Calculated properties

Zn(pyrazine)[Pt(CN)4] at −0.4% strain by r²SCAN-D4 => energy released on binding SO2 69.0 kJ mol⁻¹, energy released on binding CO2 41.7 kJ mol⁻¹, pore-limiting diameter (PLD) 3.9 Å, porosity φ 52.4 %